{"formula": "pristine tungsten (110) substrate", "case": "surface W atom (bonded to 10 W, and to Ti of the adsorbate; level with the adsorbate-free surface's top heavy atom; one of 2 alike) beside the adsorbed product of the step TiCl3* → TiCl2* + Cl* (earlier: TiCl4 dissociates at its bond to Cl), coverage 0.88 per nm²", "xc": "r2SCAN ΔSCF on r2SCAN+rVV10 geometries", "remark": "its lab check passed, but had no case like this; the product may have lower forms", "core-level W 4f7/2 binding energy (from the Fermi level, calibrated to one measured line) [eV]": 30.84, "core-level W 4f7/2 binding-energy shift (relative to the substrate's own line) [eV]": -0.55, "initial-state part of the W 4f7/2 shift (relative to the substrate's own line) [eV]": -0.49, "final-state (screening) part of the W 4f7/2 shift (relative to the substrate's own line) [eV]": -0.06}